We ran AM05 on TaPt2 (Cmcm) (+1.5% uniaxial strain along [100]) and found that its DOS within ~0.2 eV of EF is 0.470 states/eV per atom, its E_strained − E_unstrained is 4.080 meV atom⁻¹ and its applied uniaxial stress (σ > 0 for tension) is 5.459 GPa.